Computed values

## cubic HfO2 in Fm-3m
DFT (r2SCAN) results
calculated minimum direct energy gap: 4.30 eV
observed: HfO2 (phase not stated): smallest direct gap = 5.9 eV

## wurtzite BN, (101̄0) face
DFT (r2SCAN) results
ionisation energy: 6.64 eV

## Zr9N10 in P63/mmc
DFT-PBEsol results
bulk modulus B0: 242 GPa

## Ta5C4 in I4/mmm
DFT (r2SCAN) results
volume: 12.1 Å3/atom

## orthorhombic BaNb₂O₆ in C222₁, F interstitial
the study of a defect (r2SCAN, against HSE06's band edges) results
E_f(defect) at EF = (EV + EC)/2 for the most favorable chemical potentials: 1.39 eV
formation energy of interstitial F at mid-gap, referenced to elemental F: -1.53 eV

## KBaLuH₆ in P6̄m2
r2SCAN+rVV10 results
D_calc: 4.64 g/cm3
formation energy with respect to competing phases: 41 meV/atom
cohesive energy: 2.98 eV atom⁻¹

## MgHg₃Te₄ in P4̄3m
r2SCAN+rVV10 results
rigidity modulus: 13 GPa
Young's modulus of elasticity: 36 GPa

## BiCuI₄ in P4₁22
r2SCAN+rVV10 results
volume: 37.1 Å3/atom

## Ti₂VN₃ in Immm, (130) face
DFT (r2SCAN) results
E_surf: 1.48 J m-2

## InGaF4 in Pnma
DFT (r2SCAN) results
calculated minimum direct energy gap: 3.01 eV

## Sr₄O₃ in R3̄m
rev-vdW-DF2 results
calculated E_gap: 0.00 eV

## NiCr₂Te₃ in R3̄c
DFT (r2SCAN) results
remark: with most of the surface rearranged
weighted surface energy of the Wulff shape: 0.30 J m-2
flatness of the Wulff construction: 1.22
elongation of the equilibrium morphology: 1
energy of formation of a 5 nm nanocrystal: -0.205 eV atom⁻¹